Compound; Symmetry; Case; Theory; Remark; Result
YPtGa3; I-4m2; Al substituting for Ga (5-fold site), 1 in 15; DFT-LDA; -; N(E) within ~0.4 eV of EF 0.386 states/eV per atom
rhombohedral BAlSb2; #160; -; MACE-MPA-0 (machine-learned potential); -; average volume per atom 24 Å^3/atom
monoclinic ordered Sn0.5Ge0.5O2; #14; -; GGA-PBEsol; -; average volume per atom 11 Å^3/atom
corundum-type gallium oxide(0001) surface; -; t_film = 9.1 Å; rSCAN; doubtful: it includes the strain energy of another functional's geometry; E_surf 1.4 J/m²
rhombohedral ordered Cs0.5Na0.5Cl(11-20) surface; #166; t_film = 11.1 Å; SCAN; -; IP 5.9 eV
orthorhombic BAlAsSb; #25; Sb_As^0, 32-atom simulation cell; GGA-PBEsol; -; N(E) within ~0.4 eV of EF 0.106 states/eV per atom
ordered Ga0.5Al0.5N; -; film, in (11-20) orientation,, film thickness ~8 Å; GGA-PBEsol; -; EA 3.6 eV
monoclinic ordered MoS1.5Se0.5; #6; nanosheet, 1L nanosheet; rev-vdW-DF2; -; directionally averaged hole effective mass (harmonic mean) 0.621 m_0